* CaLaAl₂Si₂ (calcium lanthanum aluminum silicide) in P3̄m1, no. 164: r²SCAN CIELAB lightness L* 71, redness (a*) 7, CIE b* 2, CIELAB chroma C* 7
* CaPd3Sn in Cmcm: r²SCAN CIELAB lightness L* 80, redness (a*) 2, CIE b* 8, CIELAB chroma C* 8
* Ca5ScIn6 in Immm: r²SCAN CIELAB lightness L* 82, redness (a*) 0.00, CIE b* 1, CIELAB chroma C* 1
* Hf-Zr compound HfZr₅ in P6/mmm, no. 191: r²SCAN CIELAB lightness L* 80, redness (a*) -1, CIE b* -1, CIELAB chroma C* 1
* Pt₆La₂SiB in I4mm, no. 107: r²SCAN CIELAB lightness L* 78, redness (a*) 6, CIE b* 2, CIELAB chroma C* 6
* MgHfZr₂N₄ (magnesium hafnium zirconium nitride) in P2/m, no. 10: r²SCAN CIELAB lightness L* 73, redness (a*) 6, CIE b* 64, CIELAB chroma C* 64
* Li-Sc-Mg-Pt compound LiScMgPt in F4̄3m, no. 216: r²SCAN CIELAB lightness L* 77, redness (a*) -10, CIE b* 8, CIELAB chroma C* 13
* Li-Mg-In compound Li₃Mg₃In₂ in R3m, no. 160: r²SCAN CIELAB lightness L* 86, redness (a*) -5, CIE b* -5, CIELAB chroma C* 7